Simulation summary

ωB97M-V//r2SCAN+rVV10 predicts that the reaction Hf(SCH3)3* + F* → Hf vacancy + HfF(SCH3)3(g) at a top Hf atom (originally bonded to 6 F) on HfF₄(100) surface (1.52 nm² supercell) (remark: not checked against measurements; a state may be metastable) has an E_des of the etch product of 4.23 eV.
r2SCAN+rVV10 gives wurtzite Al₀.₇₅Sc₀.₂₅N with Hf on 2.08% of the cation sites and C on 2.08% of the anion sites (no applied stress, one SQS realization with cell contents Al₃₅Sc₁₂HfCN₄₇) (remark: not checked against measurements) a lattice parameter a of 3.237 Å and a cell parameter c of 4.991 Å.
r2SCAN with HSE06 band edges predicts that S on P's site in zinc-blende GaP (space group F-43m) (remark: this method missed its lab check) has a most positive thermodynamically stable charge state of 1 e and a lowest stable net charge of 0.00 e.
transition-state theory on optB88-vdW//r2SCAN+rVV10 predicts that the reaction BuPO3H2 → C4H10O3P* + H* (by C-H scission; BuPO3H2 = butylphosphonic acid) on bare C54-phase TiSi₂(001) (1.57 nm² surface unit cell, gas-phase pressure of 10 Pa) (remark: r2SCAN+rVV10 missed its lab check on sticking probabilities; other bonds change too; the slab has a lower form; with estimated vibrations) has a log10 k_fwd (k_fwd in s⁻¹, adsorbed reactant) at 250 °C of 1.6.